{"compound": "PbSnZnSe3", "space_group": "P21/m", "method": "optB86b-vdW", "remark": "doubtful: it includes the strain energy of another functional's geometry", "enthalpy of formation [eV per atom]": -0.48}
{"compound": "ZrIn4Te4", "space_group": "P-1", "method": "PET-OMAD-S+D3(BJ) (machine-learned potential)", "enthalpy of formation [eV per atom]": -0.35}
{"compound": "TiZnF6", "space_group": "Fm-3m", "method": "vdW-DF2", "enthalpy of formation [eV per atom]": -3.24}
{"compound": "Hf2Ti2IrCu", "space_group": "P4/mmm", "method": "AM05", "remark": "doubtful: it includes the strain energy of another functional's geometry", "enthalpy of formation [eV per atom]": -0.39}